DFT results

YSc3In3N7 [R3m]
functional: PET-OMAD-S (machine-learned potential)
formation energy from the elements: -1.1 eV per atom

hexagonal WO<sub>3</sub> [P6/mmm]
functional: DFT-PBEsol
formation energy from the elements: -2.2 eV per atom
measured: WO3 (P21/c): formation enthalpy = -201.45 kcal/mol (298 K, yellow form)

tetragonal Sr<sub>2</sub>ZrTiO<sub>6</sub> [P4mm]
functional: SevenNet-l3i5 (machine-learned potential)
formation energy from the elements: -3.2 eV per atom

monoclinic CuYCl<sub>4</sub> [P2/m]
functional: PET-OMAD-S+D3(BJ) (machine-learned potential)
formation energy from the elements: -1.7 eV per atom

orthorhombic Li<sub>2</sub>VSe<sub>2</sub> [I222]
functional: PET-OMat-S (machine-learned potential)
formation energy from the elements: -0.9 eV per atom

HfAg3 [P63/mmc]
functional: r²SCAN+SOC
remark: doubtful: it includes the strain energy of another functional's geometry
formation energy from the elements: 0.2 eV per atom

hexagonal TaWSe<sub>2</sub>Te<sub>2</sub> [P-6m2]
functional: PBE+D3(BJ)
formation energy from the elements: -0.4 eV per atom

tetragonal MgLiBi [P4/nmm]
functional: DFT-PBEsol
formation energy from the elements: -0.4 eV per atom

tetragonal CaZrPd<sub>6</sub>B [P4mm]
functional: PET-OMat-S (machine-learned potential)
formation energy from the elements: -0.7 eV per atom

cubic Hg<sub>4</sub>Te<sub>3</sub>Se [P-43m]
functional: DFT-r2SCAN
formation energy from the elements: -0.2 eV per atom

tetragonal B<sub>4</sub>SbAs<sub>2</sub>P [P-42m]
functional: PET-OMat-S (machine-learned potential)
formation energy from the elements: 0.1 eV per atom

inverse perovskite Sc<sub>3</sub>InN
functional: PET-OMat-S (machine-learned potential)
formation energy from the elements: -1.2 eV per atom

tetragonal LiSbS<sub>2</sub> [P4/mmm]
functional: DFT-PBEsol
formation energy from the elements: -0.7 eV per atom

In2Al2PBi3 [Pmm2]
functional: AM05
remark: doubtful: it includes the strain energy of another functional's geometry
formation energy from the elements: 0.0 eV per atom

cubic AlP
functional: DFT-PBE
formation energy from the elements: -0.6 eV per atom
measured: formation enthalpy = -164.4 kJ/mol (cubic, 298 K)

SrCaCo2O5 [Pmmm]
functional: DFT-PBE
remark: doubtful: it includes the strain energy of another functional's geometry
formation energy from the elements: -1.8 eV per atom

VPt2Si3 [Pmc21]
functional: DFT (LDA)
formation energy from the elements: -0.7 eV per atom

rhombohedral Zr<sub>3</sub>Mo<sub>3</sub>Bi<sub>2</sub> [R32]
functional: PET-MAD-S 1.6 (machine-learned potential)
formation energy from the elements: 0.0 eV per atom

AgLiMnS2 [I-4m2]
functional: SevenNet-0 (machine-learned potential)
remark: not the ground state
formation energy from the elements: -0.4 eV per atom

Nd6Co2Sn [Immm]
functional: DFT-PBE
formation energy from the elements: -0.2 eV per atom

trigonal AlB<sub>3</sub>N<sub>3</sub>As [P3m1]
functional: r²SCAN+D3(BJ)
remark: doubtful
formation energy from the elements: -0.1 eV per atom

Ni9Pt2Pd [P4/mmm]
functional: DFT-r2SCAN
remark: doubtful: it includes the strain energy of another functional's geometry
formation energy from the elements: 0.0 eV per atom

orthorhombic Ba<sub>3</sub>Ti<sub>2</sub>SnO<sub>9</sub> [Amm2]
functional: SevenNet-l3i5 (machine-learned potential)
formation energy from the elements: -2.8 eV per atom

tetragonal CoIr<sub>3</sub>Ni<sub>2</sub>Si<sub>3</sub> [I-4m2]
functional: DFT-PBEsol
formation energy from the elements: 0.0 eV per atom